First-principles data

Q: What does r2SCAN give for Ga1 Mg1 Sm1 (P-62m)?
A: The principal EFG component V_zz at the Mg site is -0.43 ×10²¹ V/m², the magnesium electric field gradient (EFG) asymmetry parameter is 0.57, the modulus of the magnesium nuclear quadrupole coupling e²Qq/h is 2.05 MHz and the highest Mg NQR frequency is 0.584 MHz.

Q: What does r2SCAN give for Zn2SiO4-V?
A: The hole effective mass along the a axis is 0.60 mₑ, the m_h* along b is 7.7 mₑ and the effective mass of holes in the c direction is 15 mₑ.

Q: What does r2SCAN give for the 119Sn Mössbauer spectrum of F6 Sn1 Tc1 (R-3)?
A: The isomeric shift of Sn referred to CaSnO3 or SnO2 is 4.60 mm/s, the Mössbauer quadrupole splitting of tin is 0.16 mm/s, the principal EFG component V_zz at the Sn site is -1.92 ×10²¹ V/m² and the tin electric field gradient (EFG) asymmetry parameter is 0.00.

Task: estimate the r2SCAN+U result for SrCrF5 (P21/c).
Answer: volume per atom 15.4 Å^3/atom